First-principles data

TiV3N4 [Pm-3m] by DFT-r2SCAN (remark: has imaginary modes) → softest phonon mode frequency (negative if unstable) -163 cm^-1, largest phonon frequency in the Brillouin zone 663 cm^-1